[HSE06] rhombohedral SnHg3ZnS5 (#160): formation energy per atom = -0.33 eV atom⁻¹
[r2SCAN+D3(BJ)] LaYTa2O8 (P2) (remark: doubtful: it includes the strain energy of another functional's geometry): formation energy per atom = -3.56 eV atom⁻¹